At the PET-OMAD-S (machine-learned potential) level, a two-dimensional crystal of Pt$_{2}$Pd$_{2}$Se$_{4}$TeS$_{3}$ shows a mixing energy relative to isostructural PtPdSe$_{2}$S$_{2}$ and PtPdSe$_{2}$Te$_{2}$ sheets of 4.461 meV per atom.
At the PET-OMAD-S (machine-learned potential) level, a two-dimensional crystal of Pt$_{2}$Pd$_{2}$Se$_{4}$Te$_{3}$S shows a mixing energy relative to isostructural PtPdSe$_{2}$S$_{2}$ and PtPdSe$_{2}$Te$_{2}$ sheets of 5.887 meV per atom.